1. gas-phase reaction [Ba(OH)2]2 → 2 Ba(OH)2: PBE0-D3(BJ) (remark: not checked against measurements) dissociation enthalpy at 298 K 198.3 kJ/mol, reaction entropy at 298 K and 1 bar 154 J/(mol K)